Calculated properties

| compound | space group | system | theory | remark | result |
|---|---|---|---|---|---|
| Co2AuSn2 | P3m1 | at 3 GPa | r2SCAN+SOC | - | density of states within about 0.2 eV of the Fermi energy 0.706 states/eV per atom; maximum local spin moment 1.351 Bohr magnetons; maximum magnitude of the site-projected orbital moment 0.093 Bohr magnetons |
| LaScS2 | R-3m | on the lattice of LaYS2 | r2SCAN | - | density of states within about 0.2 eV of the Fermi energy 0.595 states/eV per atom; mean Fermi velocity ⟨v_F⟩ 5.211 10⁵ m/s; direction-averaged Drude plasma frequency 4.954 eV; intraband plasma frequency ω_p (E ∥ ab) 4.715 eV; unscreened plasma frequency along c 5.402 eV; direction-averaged ρλ 13.34 10⁻¹⁶ Ω m² |
| VSiC2 | R3m | using the MoSiC2 cell parameters | r2SCAN+SOC | - | density of states within about 0.2 eV of the Fermi energy 0.544 states/eV per atom; mean Fermi velocity ⟨v_F⟩ 2.346 10⁵ m/s |
| Hf3Mo2Pd | P4/mmm | using the Nb3Mo2Pd cell parameters | HSE06 | - | density of states within about 0.2 eV of the Fermi energy 0.648 states/eV per atom |
| dinickel boride | P-62m | - | HISS | - | density of states within about 0.2 eV of the Fermi energy 0.356 states/eV per atom |
| TiNbMo | Imma | - | optB86b-vdW | - | density of states within about 0.2 eV of the Fermi energy 1.136 states/eV per atom |
| MgTiRu2 | P4/mmm | - | optB88-vdW | - | density of states within about 0.2 eV of the Fermi energy 0.925 states/eV per atom; mean Fermi velocity ⟨v_F⟩ 3.953 10⁵ m/s |
| VMnIrNi | Pmmm | +1% uniaxial strain along [100] | PBEsol | doubtful | density of states within about 0.2 eV of the Fermi energy 0.793 states/eV per atom; mean Fermi velocity ⟨v_F⟩ 3.261 10⁵ m/s; near-E_F spin polarization 3.58 %; maximum local spin moment 1.924 Bohr magnetons; elastic strain energy 0.918 meV per atom; uniaxial normal stress (compression negative) 2.302 GPa |